OH-terminated α-cristobalite SiO2(101) with 4.9 single Si-OH groups per nm², band of the O-H stretch of weakly hydrogen-bonded OH bonded to Si (the lower in wavenumber of 2 such; one mode per cell) at the reacting site before the step O-H* + Hf(OEt)4 → O-Hf(OEt)3* + EtOH, computational cell 1.6 nm² in area
functional: rev-vdW-DF2
remark: not checked against measurements
out-of-plane IR intensity per cell: 17 km/mol